First-principles data

r²SCAN predicts that orthorhombic tridymite (SiO2) (C2221, no. 20) (+2% uniaxial strain along [010]) has an average electron effective mass of 0.55 m_0. Experimentally, SiO2 (amorphous) has an electron mass of 0.5 m_e (film, tunnelling effective mass, thermally grown thin oxide, Fowler-Nordheim tunnelling). r²SCAN gives Ru2NbTi (Fm-3m, no. 225) a mean atomic volume of 15.1 A^3/atom.